| Compound | Space group | System | Functional | Work function [eV] |
|---|---|---|---|---|
| tetragonal DyFe2Ge2 | I4/mmm, #139 | (001)-oriented surface, outermost layer a half-occupied layer of Dy, subsurface Ge | DFT-r2SCAN | 3.1 |